| formula | symmetry | method | result |
|---|---|---|---|
| Zr₂V₃Ir | P6₃/mmc | r2SCAN | cell volume per atom 16.5 Å³/atom |
| Cs₂MgBr₄ | I4/mmm | HSE06 | calculated band gap 5.00 eV |
| KZrTe₂ | R3m | r²SCAN+rVV10 | formation energy from the elements -1.17 eV atom⁻¹ |
| In2CrTe4 | I4/m | r2SCAN | maximum local moment m_max 3.76 μ_B; magnetisation μ_0M 0.00 T; ferromagnetic stabilization energy relative to the lowest competing magnetic order -1 meV per magnetic atom |
| BiNbSiO₆ | P312 | r2SCAN | density 6.49 g/cm^3; E_hull (compound itself excluded from the hull) 123 meV/atom; cohesive energy per atom 5.80 eV atom⁻¹ |
| BeGaBS₄ | P1 | HSEsol | cell volume per atom 21.0 Å³/atom |
| K₃Fe₄Cl₁₂ | Pm | r²SCAN+U+rVV10 | formation energy from the elements -1.50 eV atom⁻¹ |
| Li₂OsIr₃ | P6₃/mmc | r2SCAN | elastic shear modulus 87 GPa; modulus of elasticity 225 GPa |
| NaAuCO3 | P63/mcm | r2SCAN | calculated lowest direct bandgap 1.75 eV |
| Cs₂RbYF₆ | C2/c | r2SCAN | calculated band gap 6.96 eV |
| NaClO4 | I41/a | PBE0 | calculated band gap 8.25 eV |
| EuTa2O6 | P-31m | PBE | calculated band gap 0.26 eV |